DFT results

MgGeO2 in P4mm, tetragonal was studied in LAK, where its hole effective mass (harmonic mean over directions) equals 1.614 m_0. Within GLLB-SC, ZrPtGe in F-43m, cubic is found to have a hole effective mass (harmonic mean over directions) of 0.344 m_0. vacancy-ordered double perovskite cesium tellurium chloride was studied in GGA-PBE, where its hole effective mass (harmonic mean over directions) equals 2.691 m_0. Mg5Zn2O7 in Immm, orthorhombic was studied in r²SCAN, where its hole effective mass (harmonic mean over directions) equals 1.586 m_0. Sc2GaAlO6 in Cm, monoclinic was studied in GGA-PBEsol (remark: doubtful), where its hole effective mass (harmonic mean over directions) equals 1.732 m_0. Mn4Te3Se in R-3m, rhombohedral was studied in GGA-PBEsol (remark: doubtful: the gap is so narrow that the bands may be inverted), where its hole effective mass (harmonic mean over directions) equals 0.260 m_0. Within GGA-PBEsol, NiAs-type magnesium telluride (ε_biax = -1% in the (10-10) plane) is found to have a hole effective mass (harmonic mean over directions) of 0.281 m_0, a strain energy of 1.585 meV atom⁻¹ and a mean biaxial stress (tension positive) of -0.959 GPa. Within GGA-PBE, Ga4NP3 in P-4m2 is found to have a hole effective mass (harmonic mean over directions) of 0.171 m_0. Mg2CdZn2O5 in R3m, rhombohedral was studied in DFT-LDA, where its hole effective mass (harmonic mean over directions) equals 0.538 m_0. RuIn3 in P42/mnm (+3% uniaxial strain along [001]) was studied in GGA-PBEsol (remark: doubtful: the gap is so narrow that the bands may be inverted), where its hole effective mass (harmonic mean over directions) equals 0.315 m_0. ScGaAl2N4 in Cm (at 7.5 GPa) was studied in GGA-PBEsol, where its hole effective mass (harmonic mean over directions) equals 1.605 m_0. Within GGA-PBEsol, KLi4NbO5 in P-1, triclinic (ε_biax = +1.5% in the (001) plane) (remark: doubtful) is found to have a hole effective mass (harmonic mean over directions) of 2.540 m_0. BaSr2Zr3O9 in P-3m1 was studied in GGA-PBEsol (remark: doubtful), where its hole effective mass (harmonic mean over directions) equals 1.226 m_0. GaB3N3P in P3m1 was studied in PBE+D3(BJ), where its hole effective mass (harmonic mean over directions) equals 0.562 m_0. Within vdW-DF-cx, tetragonal LaOBiS2 is found to have a hole effective mass (harmonic mean over directions) of 1.450 m_0. Fe2GeS2Se in Pc, monoclinic (-0.8% uniaxial strain parallel to [001]) was studied in GGA-PBEsol (remark: doubtful), where its hole effective mass (harmonic mean over directions) equals 0.761 m_0. Within GGA-PBEsol, MgCdZn8Se10 in P3m1, trigonal (ε_biax = -1.5% in the (10-10) plane) is found to have a hole effective mass (harmonic mean over directions) of 0.427 m_0, a strain energy of 3.635 meV atom⁻¹ and a mean biaxial stress (tension positive) of -1.606 GPa. Within GGA-PBEsol, zinc metasilicate in Pbcm, orthorhombic is found to have a hole effective mass (harmonic mean over directions) of 1.570 m_0. KLaHf2O6 in I-42m, tetragonal was studied in LAK, where its hole effective mass (harmonic mean over directions) equals 1.381 m_0. Within DFT-LDA, Mo2W2Se7Te in P3m1, trigonal is found to have a hole effective mass (harmonic mean over directions) of 1.197 m_0. CaZrO2I2 in P4mm (at 2 GPa) was studied in GGA-PBEsol (remark: doubtful), where its hole effective mass (harmonic mean over directions) equals 0.670 m_0. PbHgSe2 in P3m1, trigonal was studied in DFT-LDA, where its hole effective mass (harmonic mean over directions) equals 0.438 m_0. Within GGA-PBEsol, Cd3ZnTe2Se2 in Cmm2, orthorhombic (ε_biax = -0.5% in the (010) plane) is found to have a hole effective mass (harmonic mean over directions) of 0.097 m_0. CdSn3O4 in P4mm (on the lattice of MgSn3O4) was studied in DFT-LDA (remark: doubtful: the gap is so narrow that the bands may be inverted), where its hole effective mass (harmonic mean over directions) equals 0.764 m_0.